crystal	symmetry	method	result
AlGaLi2O4	#31	r²SCAN shifted to the HSE06 gap	na(589 nm) 1.68; refractive index at 589 nm for light polarized along b 1.67; real part of the refractive index for E ∥ c at 589 nm 1.68
C2Hf4SSe	#187	DFT-r2SCAN	heat of formation -1.40 eV/atom